Computed values

Hg2PbS2Se (Cmc2_1) was studied in HSE06, where its formation energy from the elements equals -0.28 eV atom⁻¹.
Within HSE06, L-LiO8Ta3 (remark: doubtful: it includes the strain energy of another functional's geometry) is found to have a formation energy from the elements of -2.91 eV atom⁻¹.
Within SCAN, NaHf2Cl6 (P-31m) (remark: doubtful: it includes the strain energy of another functional's geometry) is found to have a formation energy from the elements of -1.74 eV atom⁻¹.
cubic CaNbO3 was studied in SCAN+rVV10, where its formation energy from the elements equals -3.08 eV atom⁻¹.
Co3W (Pm-3n) was studied in PBEsol, where its formation energy from the elements equals 0.07 eV atom⁻¹.
VZrS2Se2 (C2/m) was studied in r2SCAN+rVV10, where its formation energy from the elements equals -1.29 eV atom⁻¹.
FeNiSe (P-3m1) was studied in LDA (remark: doubtful: it includes the strain energy of another functional's geometry), where its formation energy from the elements equals 0.02 eV atom⁻¹.
Within SevenNet-0 (machine-learned potential), AgFeRh2 (P4/mmm) (remark: not the ground state; doubtful: it relaxed to a cell whose proportions differ from the given one's by over 8%) is found to have a formation energy from the elements of 0.06 eV atom⁻¹.
Hf2TaSi2Ge (Cmmm) was studied in PET-MAD-S 1.6 (machine-learned potential), where its formation energy from the elements equals -0.34 eV atom⁻¹.
Within rev-vdW-DF2, Ba2MgCd4Al3 (P-4m2) (remark: doubtful: it includes the strain energy of another functional's geometry) is found to have a formation energy from the elements of -0.24 eV atom⁻¹.
Within PBEsol, U2RhMg8 (P4/mmm) is found to have a formation energy from the elements of 0.38 eV atom⁻¹.
CoNbTa2W6 (Amm2) was studied in r2SCAN, where its formation energy from the elements equals 0.01 eV atom⁻¹.